{"formula": "NiCl2", "case": "two-dimensional structure, isotropic in-plane strain of +2.4%", "xc": "r²SCAN", "lowest ω_opt(Γ) (< 0 if imaginary) [cm⁻¹]": 165.8}